First-principles data

Task: estimate the PET-OMat-S (machine-learned potential) result for CuMoO4-III (-4.5% equibiaxial strain in (010)) (remark: not the ground state).
Answer: strain-induced change in total energy 26.78 meV atom⁻¹ and avg. in-plane stress (+ = tension) -8.772 GPa

Task: estimate the GGA-PBEsol result for ordered CaS0.5Se0.5 (R-3m) (+1.5% equibiaxial strain in (0001)).
Answer: strain-induced change in total energy 3.251 meV atom⁻¹ and avg. in-plane stress (+ = tension) 1.515 GPa

Task: estimate the PET-OMat-S (machine-learned potential) result for GaAl2N3 (P3m1) (+2% biaxial strain in the (0001) plane, other dimensions held).
Answer: strain-induced change in total energy 12.49 meV atom⁻¹ and avg. in-plane stress (+ = tension) 8.700 GPa

Task: estimate the PET-OMat-S+D3(BJ) (machine-learned potential) result for Sr2H4SeS3 (Cm) (ε_[001] = -3%, uniaxial).
Answer: strain-induced change in total energy 0.980 meV atom⁻¹ and longitudinal stress in uniaxial tension (+) or compression (−) -0.459 GPa